Simulation summary

Task: estimate the DFT-r2SCAN result for AlGaSb2(110) with a Ga overlayer.
Answer: interfacial energy per unit area (γ_int) 0.623 J/m2